compound	symmetry	functional	remark	E_f [eV atom⁻¹]
TiTa₂N	P4/nmm	SCAN+rVV10	-	-0.92
YTaN₂	R3̄m	PET-OMAD-S (machine-learned potential)	-	-1.62
TiTa2Ir	P42/mmc	PET-OMat-S (machine-learned potential)	-	-0.52
SrHg₂Sn₂	I4/mmm	LAK	doubtful: it includes the strain energy of another functional's geometry	0.02
TiCuPt	P6₃/mmc	r2SCAN+rVV10	doubtful: it includes the strain energy of another functional's geometry	-0.61
Na₂ScInCl₆	R3	PET-OMat-S (machine-learned potential)	-	-1.91
WIrO₄	Cmmm	mBEEF	-	-1.41
YHfInGa	F-43m	DFT-HSE06	doubtful: it includes the strain energy of another functional's geometry	-0.28
HfRe	Pm3̄m	r2SCAN+SOC	-	-0.33
HfZr₂MoN₄	I4/mmm	DFT-PBEsol	-	-1.50
Mg₄ZnO₅	Immm	DFT (LDA)	doubtful: it includes the strain energy of another functional's geometry	-2.76
Pb6HgSTe6	R3m	DFT-r2SCAN	-	-0.45
Ca₂Zn₂AsS₂Cl	Imm2	PET-MAD-S 1.6 (machine-learned potential)	-	-1.36
Mo2SSe3	C2/m	DFT (LDA)	doubtful: it includes the strain energy of another functional's geometry	-0.81
Nb₃Mo	Fm3̄m	DFT-HSE06	-	-0.05
HfV₃CN₃	Amm2	TM	doubtful: it includes the strain energy of another functional's geometry	-1.13
Sr₂Pd₃	Immm	DFT-HSE06	-	-0.72
Ti3NbB4	Cm	DFT-PBEsol	-	-0.88
YAlPAs	P3m1	DFT-r2SCAN	-	-0.85
ScHf3Zr2	P-62m	r2SCAN-L	-	-0.01
La2W4PbSiGe2C2	I4mm	DFT-r2SCAN	-	-0.24
In₂PSb	Pmc2₁	DFT-HSE06	-	-0.24
HfWMo₂Se₈	C2	vdW-DF-cx	doubtful: it includes the strain energy of another functional's geometry	-0.70
Rb2CaCl2I2	I4/mmm	DFT (LDA)	doubtful: it includes the strain energy of another functional's geometry	-2.14
MoWC₂	P1̄	PET-OMat-S (machine-learned potential)	-	0.27
AgHg2AlO4	I-42m	DFT-HSE06	-	-1.01
WRhNi4	F-43m	DFT-PBEsol	-	-0.11
Pb₂Sn₂TeS₂Se	Cm	DFT-r2SCAN	-	-0.49
Sc₂SnSb	R3̄m	OFR2	-	-0.76
ScHfRuNi	F4̄3m	SOGGA	-	-0.55
Au₃PS₄	I4̄2m	DFT-r2SCAN	-	0.01
PdNiGaAl	P4mm	DFT (LDA)	-	-0.66